{"compound": "Sb4S5Te", "space_group": "#12", "method": "PBEsol", "energy of formation [eV/atom]": -0.17}
{"compound": "InAl6Sb7", "space_group": "#160", "method": "PET-OMat-S+D3(BJ) (machine-learned potential)", "energy of formation [eV/atom]": -0.05}
{"compound": "Ba4BiTe2Br", "space_group": "#139", "method": "r2SCAN+D4", "energy of formation [eV/atom]": -1.95}
{"compound": "Sr2AgAuO4", "space_group": "C2/m", "method": "OFR2", "energy of formation [eV/atom]": -1.59}
{"compound": "HfZrMo2", "space_group": "#123", "method": "PET-OMAD-S (machine-learned potential)", "energy of formation [eV/atom]": 0.04}
{"compound": "V3Rh2Pt", "space_group": "P4/mmm", "method": "SevenNet-0 (machine-learned potential)", "energy of formation [eV/atom]": -0.42}
{"compound": "V5Ir", "space_group": "#65", "method": "HSE06", "energy of formation [eV/atom]": -0.41}
{"compound": "Ba3SrGa4Si4", "space_group": "#187", "method": "PBEsol", "energy of formation [eV/atom]": -0.50}